Computed values

* Cs2NaBiCl6 (#225), electrons: r2SCAN+SOC Seebeck coefficient (1e+18 cm⁻³ doping, 600 K) -682 uV/K, Seebeck coefficient (1e+19 cm⁻³ doping, 600 K) -484 uV/K, Seebeck coefficient (1e+20 cm⁻³ doping, 600 K) -290 uV/K, Seebeck coefficient (1e+21 cm⁻³ doping, 600 K) -112 uV/K